DFT results

Within r²SCAN+rVV10, SnS2O8 [C2/m] (at 3 GPa) is found to have a largest O–ligand distance in the first coordination shell of 1.521 Å and a volumetric strain of -9.058 %.
In2AlP2As [Cm, monoclinic] was studied in HSE06, where its theoretical direct band gap equals 1.701 eV.